Calculated properties

formula & symmetry & method & spectral position of the reflectivity minimum [nm] & reflectance at the dip minimum [%] \\
\hline
BaSrMgZn & P4mm & r2SCAN & 650 & 54 \\
Sc₃Ir₂Ag & P4/mmm, no. 123 & r2SCAN & 400 & 32 \\
CsAgCl3 & I4/mmm & r2SCAN+rVV10 & 420 & 1 \\
MoGaB & Cmcm, no. 63 & r2SCAN & 670 & 43 \\
BaCaPd₄ & F4̄3m, no. 216 & r2SCAN & 440 & 42 \\
Ti₃NiRhIrGa₃ & P6̄, no. 174 & r2SCAN & 410 & 51 \\
Ta₆Rh₅Ir & Immm, no. 71 & r2SCAN & 720 & 47 \\
Y₂AgZn₁₆ & R3m, no. 160 & r2SCAN & 650 & 55 \\
Hf₄TaRu₅ & P4/mmm, no. 123 & r2SCAN & 390 & 48 \\
YMg₁₀Ag₂ & Fmmm, no. 69 & r2SCAN & 650 & 69 \\
VCrC₂ & R3̄m, no. 166 & r2SCAN & 670 & 55 \\
Y2ScCBi & P4/mmm & r2SCAN & 520 & 31 \\
CaMgRhGe2 & I-4m2 & r2SCAN & 570 & 38 \\
La2Rh6P & Fm-3m & r2SCAN & 520 & 38 \\
Sc₆WBi₂ & P6̄2m, no. 189 & r2SCAN & 520 & 42 \\
Ti₂NbMn & P4/mmm, no. 123 & r2SCAN & 580 & 56 \\